## HfRuAl3 (Pm-3m)
r2SCAN results
colour CIELAB (L*): 76
colour CIELAB (a*): 2
colour CIELAB (b*): 3
colour CIELAB (C*): 4